DFT results

crystal & symmetry & system & functional & result \\
\hline
HfZr2S2Te4 & No. 8 & +1.2% biaxial strain in the (001) plane & rev-vdW-DF2 & density of states within about 0.2 eV of the Fermi level 0.239 states/eV per atom; energy relative to the unstrained cell 2.089 meV/atom; mean in-plane stress, positive in tension 1.072 GPa \\
intermetallic NiAg6 & No. 139 & - & HISS & density of states within about 0.2 eV of the Fermi level 0.232 states/eV per atom \\
titanium telluride (Ti3Te) & No. 223 & +1% uniaxial strain along [001] & HSE06 & density of states within about 0.2 eV of the Fermi level 1.152 states/eV per atom; energy relative to the unstrained cell 0.138 meV/atom; uniaxial stress, positive in tension -0.205 GPa \\
intermetallic Ni2In3 & No. 164 & +2.4% uniaxial strain along [0001], other dimensions held & r2SCAN & density of states within about 0.2 eV of the Fermi level 0.312 states/eV per atom; uniaxial stress, positive in tension 4.650 GPa \\